First-principles data

Q: What does r²SCAN+D3(BJ)-ATM give for AlB₄N₅ in #119?
A: The volume is 6.7 Å³ per atom.

Q: What does DFT-PBEsol give for CoPdGe₄ in #166?
A: The lowest optical phonon at the zone centre (negative if imaginary) is 59.36 cm⁻¹.

Q: What does DFT-r2SCAN give for Al₂PAs in #160 (+0.75% biaxial strain parallel to (0001))?
A: The strain normal to the (0001) plane is -0.368 %.

Q: What does MGGAC give for TaZr₂W₃C₃ in #156?
A: The density of states within about 0.2 eV of the Fermi level is 0.401 states/eV per atom.

Task: estimate the DFT-r2SCAN result for FeIn₃ in #136.
Answer: volume 20.8 Å³ per atom

Task: estimate the DFT-HSE06 result for PtAg₂Cu₃ in #187.
Answer: lowest optical phonon at the zone centre (negative if imaginary) 37.99 cm⁻¹

Task: estimate the PET-OMat-S (machine-learned potential) result for beta-FeB in Pnma (remark: without LO-TO splitting).
Answer: highest zone-center phonon frequency 759 cm⁻¹

Q: What does DFT-r2SCAN give for Ba₄Hf₃TiO₁₂ in #38?
A: The lowest optical phonon at the zone centre (negative if imaginary) is 59.82 cm⁻¹, the mean electronic relative permittivity is 4.475 and the long-wavelength refractive index (mean over directions) is 2.115.

Q: What does HSE06+D3(BJ) give for PoCl in #12?
A: The calculated smallest direct gap is 1.035 eV and the hole mass (harmonic mean over directions) is 0.777 m_e.

Task: estimate the PET-OMat-S (machine-learned potential) result for Al₃PAs₂ in #119 (P = 1 GPa).
Answer: mean lattice thermal conductivity at 300 K 46.33 W/(m K), lattice thermal conductivity across the c axis at 300 K 50.63 W/(m K), lattice thermal conductivity along the c axis at 300 K 37.72 W/(m K) and mean lattice thermal conductivity at 300 K with a single isotope of each element 46.33 W/(m K)

Q: What does DFT-PBEsol give for YCdCu in #107?
A: The resistivity times mean free path, ρλ (mean over directions) is 11.25 10⁻¹⁶ Ω m², the resistivity times mean free path, ρλ (in the basal plane) is 10.83 10⁻¹⁶ Ω m², the resistivity times mean free path, ρλ (along c) is 12.20 10⁻¹⁶ Ω m², the Poisson's ratio (Hill average) is 0.336, the longitudinal speed of sound in a polycrystal is 3.918 km/s and the transverse speed of sound in a polycrystal is 1.948 km/s.

Q: What does HSE03 give for TiMnTe₄ in #164 (+0.75% [112̄0]/[0001] shear strain)?
A: The net magnetic moment is 0.55 μB per atom.